First-principles data

r2SCAN with HSE06 band edges run on lutetium tungsten oxide (Lu2WO6) (P212121), vacant oxygen site (Va_O), site 4a at 0.09 0.84 0.03 finished: no. of unpaired electrons for defect charge +2 = 0.00, no. of unpaired electrons for defect charge +1 = 1, no. of unpaired electrons for defect charge -1 = 1
r2SCAN+rVV10 run on GeSe0.219S1.781 (I-42d), statistically disordered mixed crystal finished: E_f = -0.4 eV per atom
DFT-r2SCAN run on lithium tantalum oxide (Li7TaO6) (R3), Li–Ta antisite pair, charge: 0 finished: defect formation energy E_form of a closely spaced antisite pair = 2.53 eV
DD-RSH-CAM run on orthorhombic N5Ta3, vacant nitrogen site (Va_N), site 8f at 0 0.05 0.12 finished: transition level (3+/+) above Ev = 2.02 eV, transition level (3+/+) below Ec = 0.33 eV
r2SCAN with HSE06 band edges run on rhombohedral BaO3Ti, ruthenium dopant on a titanium site (Ru_Ti) finished: donor level (+/0) above Ev = 2.19 eV, donor level (+/0) below Ec = 1.77 eV, acceptor level (0/−) above Ev = 2.48 eV, acceptor level (0/−) below Ec = 1.48 eV, double acceptor level (−/2−) above Ev = 2.65 eV, double acceptor level (−/2−) below Ec = 1.31 eV
r2SCAN+rVV10 with HSE06 band edges run on Cu2HgSiTe3S (Cm), N on S's site, in the growth that favours it most finished: energy of defect formation with the Fermi level at the gap centre = 2.77 eV
r2SCAN+U run on O9P2VZn2(100) surface (I4cm), outermost layer half a layer of VO, subsurface O, from the bulk band edges finished: CBM depth below vacuum = 4.1 eV
DFT-HSE06 run on As4CdIn2Si(110) surface (I-42m), outermost layer As, subsurface 2 In, from the bulk band edges finished: CBM depth below vacuum = 4.3 eV
DFT-r2SCAN run on Sc2Zr3C4 (C2/m), (001) surface, ending in Sc over C finished: isotropic surface stress f (tensile positive) = 0.8 N/m
DFT-HSE06 run on calcium vanadium oxide (CaV2O6) (C2/m), lanthanum dopant on a calcium site (La_Ca) finished: donor level (+/0) above Ev = 3.66 eV, donor level (+/0) below Ec = 0.84 eV
DFT-HSE06 run on hafnium sulfide (HfS3) (Cmcm), phosphorus dopant on a sulfur site (P_S), site 8g at 0.2 0.91 0.25 finished: transition level (3+/+) above Ev = 0.29 eV, transition level (3+/+) below Ec = 1.50 eV, donor level (+/0) above Ev = 0.78 eV, donor level (+/0) below Ec = 1.01 eV, acceptor level (0/−) above Ev = 1.17 eV, acceptor level (0/−) below Ec = 0.62 eV
DFT-r2SCAN run on Ge, neutral single vacancy (Va_Ge), Ge-rich finished: formation energy before geometry optimization = 3.17 eV, change in net magnetic moment = 0.0 μB